Simulation summary

Crystal, Space group, Case, Method, Result
cubic perovskite BaZrO₃, -, strained +3% in shear between [110] and [001], SG4, strain energy Es 3.485 meV/atom; shear stress 2.550 GPa
β-Ga2O3, C2/m, +1.2% biaxial strain in the (100) plane, GFN1-xTB (tight binding), strain energy Es 1.216 meV/atom; avg. in-plane stress (+ = tension) 1.426 GPa
PbCd₂S₃, "Imm2, no. 44", "ε = +4.5% along [001], all other strain components zero", MACE-MPA-0 (machine-learned potential), strain energy Es 8.675 meV/atom; axial stress under uniaxial loading (tensile positive) 2.114 GPa
beta-PbO2, P42/mnm, +1% biaxial strain in the (110) plane, DFT-LDA, strain energy Es 3.242 meV/atom; avg. in-plane stress (+ = tension) 3.821 GPa
Au₃Cu, "Pm3̄m, no. 221", "ε = -4.5% along [111], all other strain components zero", EAM (force field), strain energy Es 31.42 meV/atom; axial stress under uniaxial loading (tensile positive) -15.45 GPa
ZrTiPt₂Si₂, "P4̄m2, no. 115", "(100) biaxial strain, ε = -0.8%", MS1, strain energy Es 2.180 meV/atom; avg. in-plane stress (+ = tension) -2.414 GPa
BeNaAgSiSe4, I-4, -1.6% uniaxial strain along [110], DFT (PBEsol), strain energy Es 0.449 meV/atom; axial stress under uniaxial loading (tensile positive) -0.410 GPa
WMoS₃Se, "P3m1, no. 156", "ε = +3.6% along [0001], all other strain components zero", rev-vdW-DF2, strain energy Es 2.469 meV/atom; axial stress under uniaxial loading (tensile positive) 1.315 GPa